- reaction Ru(CH2CHCH2)2(cod)* → Ru(CH2CHCH2)(CH2CHCH)(cod)* + H* on Ru(0001) precovered with 1.9 CH2CHCH2 per nm², 1.59 nm² cell, cod: 1,5-cyclooctadiene: harmonic transition-state theory on optB88-vdW//rev-vdW-DF2 (remark: the same calculation in rev-vdW-DF2 missed its lab check on clean surfaces' barriers; any barrier to entering the layer is left out; may be too fast, as any rise to the separated fragments isn't counted) log10 of the reaction probability per collision from the gas (300 °C, if the layer doesn't block it) 0.0
- bond scission in Mo(C6H6)2* to give Mo(C6H6)* and C6H6* on Mo(321) with a pre-existing NH adlayer of density 10.8 nm⁻², 1.67 nm² cell: harmonic transition-state theory on rev-vdW-DF2 (remark: this method missed its lab check on clean surfaces' barriers; a lower path may have been missed; may be too fast, as any rise to the separated fragments isn't counted) log10 of the reaction probability per collision from the gas (300 °C, if the layer doesn't block it) -9.1
- the reaction Rh(CH2CHCHCH2)(Cp)* → Rh(Cp)* + CH2CHCHCH2* on Rh(111) precovered with 12.7 H per nm², 1.57 nm² cell: harmonic transition-state theory on r2SCAN+rVV10//rev-vdW-DF2 (remark: the same calculation in rev-vdW-DF2 missed its lab check on clean surfaces' barriers; no saddle was found on the path; the slab's lower magnetic state isn't used; may be too fast, as any rise to the separated fragments isn't counted) log10 of the reaction probability per collision from the gas (300 °C, if the layer doesn't block it) 0.0